First-principles data

Pnnm PtO2(100) on P-4m2 AlInP2(112) [zincblende (110)] by r2SCAN+rVV10 with HSE06 band edges → band offset VBM(film) − VBM(substrate) -0.33 eV, band offset CBM(film) − CBM(substrate) -0.40 eV
interface between Al(001) and Ge(001) by r²SCAN (remark: an idealized interface; this method failed its lab check) → barrier height for electrons (ΦB,n) 0.16 eV, Schottky barrier height to p-type material, φBp 0.19 eV